Simulation summary

transition-state theory on HSE06-D3(BJ)//r2SCAN+rVV10 predicts that HfCl4 adsorbed on a full inhibitor layer of tris(dimethylamino)(methyl)silane (bound by SiMe(NMe2)3 + H* → SiC5H15N2* + C2H7N; 1.4 per nm²), less one molecule per cell, on amorphous SiO2 with 4.1 OH per nm² (1.45 nm² cell) (remark: not checked against measurements; one patch of a glass that a learned potential made; the slab has a lower form; with estimated vibrations) has an Arrhenius parameter E_a of molecular desorption at 250 °C of 1.54 eV, a log10 of the rate coefficient for molecular desorption in s⁻¹ at 150 °C of -0.3, a log10 of the rate coefficient for molecular desorption in s⁻¹ at 250 °C of 3.2 and a log10 of the rate coefficient for molecular desorption in s⁻¹ at 350 °C of 5.6.